{"compound": "tetragonal TiMnRh₄Zn₂", "space_group": "P4/mmm", "method": "r²SCAN", "mean Bader charge on titanium atoms [e]": 1.55, "mean Bader charge on manganese atoms [e]": 0.85, "mean Bader charge on rhodium atoms [e]": -0.78, "mean Bader charge on zinc atoms [e]": 0.35}